- interstitial H in amorphous InGaZnO4 of low density (4.75 g/cm³), mean over sites: HSE06 (remark: a learned potential made the glass; not checked against measurements; some of its traps are shallow in r2SCAN, and may ionise in a larger cell) energy change from the hydride to a hydroxyl with two neighboring trapped electrons at charge -1 -0.58 eV